Simulation summary

Within WC, the SrFe<sub>2</sub>As<sub>2</sub> (101) surface in I4/mmm (3.8 Å thick film) (remark: doubtful) is found to have a valence band maximum below the vacuum level of 4.3 eV. Within r2SCAN+rVV10, YTaO<sub>4</sub> in P2<sub>1</sub> is found to have a hole eff. mass (directional harmonic avg.) of 1.934 m₀. Within GFN1-xTB (tight binding), Si<sub>7</sub>C in Cm is found to have a mean density of states in a window of roughly ±0.4 eV centred on E<sub>F</sub> of 0.116 states/eV per atom and a ΔE<sub>mix</sub> vs. C2/m Si and C2/m C of 144.9 meV per atom. Within PBE+D3, the Cu<sub>2</sub>InAlO<sub>4</sub> (11-20) surface in P-3m1 (4.6 Å thick film) is found to have an electron affinity (EA) of 4.2 eV. Within AM05, SbAs in R3m (remark: doubtful) is found to have a mean density of states in a window of roughly ±0.2 eV centred on E<sub>F</sub> of 0.058 states/eV per atom. Within PET-OMat-S (machine-learned potential), Cu7AuAg4Sn4 in P-43m is found to have a highest phonon frequency at q = 0 for the cell used in the calculation of 176.7 cm⁻¹. Zn9Te8Cl in R3m (far pair) was studied in MACE-MPA-0 (machine-learned potential), where its pair interaction energy E<sub>int</sub> (negative values indicate attraction) equals 0.314 eV. Pt replacing Au in RbAu in Pm-3m (doped with 25% platinum) was studied in r²SCAN (remark: doubtful: the moment doesn't fit the electron count, so bands are partly filled on this k-mesh), where its total magnetic moment per cell equals 0.846 μ_B and its maximum atom-resolved spin moment equals 0.684 μ_B. Within LDA, Sn<sub>2</sub>Pb<sub>3</sub>Si<sub>3</sub> in Pm is found to have a mean atomic volume of 29 Å^3/atom. Na<sub>4</sub>SiGeS<sub>4</sub>O<sub>2</sub> in Cm was studied in PBE, where its calculated density equals 2.300 g/cm3, its average nearest-neighbor distance equals 2.168 angstrom, its lattice parameter a equals 7.006 angstrom, its unit-cell edge length b equals 13.37 angstrom, its lattice parameter c equals 5.439 angstrom and its angle β between the conventional lattice vectors a and c equals 90.72 deg. BaAg<sub>2</sub>S<sub>2</sub> in P-3m1 was studied in HSE06@PBE, where its calculated band gap equals 1.9 eV. Within PET-MAD-S 1.6 (machine-learned potential), the PdAg<sub>2</sub> (001) surface in Immm (17.3 Å thick film) is found to have a surface energy σ of 1.2 J m⁻². I substituting for S (site 1 of 2) in a sheet of Sn3S5Se (20% I) was studied in LDA (remark: doubtful), where its electron work function equals 4.8 eV. SnSiO4 in I41/amd was studied in PBEsol, where its ΔH<sub>f</sub> equals -2.2 eV/atom. Within PW91, the (110) surface of NiCuAl2 in P4/mmm (4.1 Å film) (remark: doubtful) is found to have a mean density of states in a window of roughly ±0.2 eV centred on E<sub>F</sub> of 0.365 states/eV per atom. the TiFeSb<sub>4</sub> (100) surface in I422 (13.3 Å thick film) was studied in WC, where its mean density of states in a window of roughly ±0.2 eV centred on E<sub>F</sub> equals 0.588 states/eV per atom, its spin polarization near E<sub>F</sub> equals -23.03 % and its maximum atom-resolved spin moment equals 2.526 μ_B.